Calculated properties

Compound	Space group	Functional	Result	experiment
RhAsTe	Pmn21	PBEsol	density of electronic states g(E) within roughly 0.2 eV on either side of the Fermi level 0.131 states/eV per atom; G_VRH 67.61 GPa; Hill-averaged Young's modulus 173.1 GPa; ν_VRH 0.280; isotropic aggregate VP 5.134 km s⁻¹; transverse acoustic velocity vT in polycrystalline form 2.838 km s⁻¹	-
HfCuSn	#216	HSE06	density of electronic states g(E) within roughly 0.2 eV on either side of the Fermi level 0.404 states/eV per atom; average Fermi velocity 7.056 10⁵ m/s; G_VRH 58.87 GPa; Hill-averaged Young's modulus 151.2 GPa; elastic constant C11 199.4 GPa; elastic constant C12 75.35 GPa	-
Rh5CuAl4	#123	HSE06	density of electronic states g(E) within roughly 0.2 eV on either side of the Fermi level 0.195 states/eV per atom	-
triiron aluminide	#225	PBEsol	density of electronic states g(E) within roughly 0.2 eV on either side of the Fermi level 0.895 states/eV per atom; average Fermi velocity 2.378 10⁵ m/s; electron spin polarization in an energy window around EF -31.61 %; maximum local spin moment 2.351 Bohr magnetons	ordered moment = 2.2 μB (for Fe, Fe site with eight Fe neighbours)
Ni2CuGa3	#164	mBEEF	density of electronic states g(E) within roughly 0.2 eV on either side of the Fermi level 0.286 states/eV per atom	-
BaSbAs	#156	r2SCAN	density of electronic states g(E) within roughly 0.2 eV on either side of the Fermi level 0.186 states/eV per atom; free-carrier plasma energy averaged over all directions 2.550 eV; intraband plasma energy for polarisation parallel to the basal plane 3.030 eV; c-axis unscreened plasma energy 1.071 eV; directionally averaged resistivity–mean free path product 60.91 10⁻¹⁶ Ω m²; basal-plane resistivity scaling figure of merit (ρ0λ) 44.40 10⁻¹⁶ Ω m²	-
MgYPt2Al2	#164	HSE12s+SOC	density of electronic states g(E) within roughly 0.2 eV on either side of the Fermi level 0.408 states/eV per atom	-
Zr2IrPtCu2Al2	#115	r2SCAN	density of electronic states g(E) within roughly 0.2 eV on either side of the Fermi level 0.532 states/eV per atom	-